Computed values

With HSE12s, we obtain for ZnIn<sub>2</sub>SnP<sub>4</sub> in I-42m an average volume per atom of 24.2 Å³ per atom.
Calculations on MgSn2Zn2O5 in R3m with DFT (PBEsol) yield an average volume per atom of 14.0 Å³ per atom.
With DD-RSH-CAM, we obtain for thortveitite-type scandium pyrogermanate in C2/m (+1.5% biaxial strain in the (100) plane) a calculated energy band gap of 7.96 eV.
Calculations on LaInF<sub>6</sub> in R-3 with SevenNet-l3i5 (machine-learned potential) (remark: without LO-TO splitting) yield a highest Γ-point phonon frequency of 585 cm⁻¹.